formula; space group; case; theory; remark; result
Li2Zn2AsP; P-4m2; periodic 2/2 multilayer; PET-MAD-S 1.6+D3(BJ) (machine-learned potential); -; mean atomic volume 16 Å³/atom
TiRuCN; P3m1; -; r2SCAN; doubtful: the cell is unstable against strain in DFT; "C11 401.9 GPa; C12 221.6 GPa; C13 4.56 GPa; C33 64.07 GPa; C44 -79.67 GPa"